compound; system; method; remark; Ba–O bond-stretching force constant (3 nearest O neighbours) [eV/Å²]; Ba–O stretching force constant for the 4th to 6th nearest O atoms [eV/Å²]
bixbyite indium oxide; Ba_In center, In(S6) site, q = -1; HSE06; rough, as an atom is too loosely held to be harmonic; 4.2; 2.6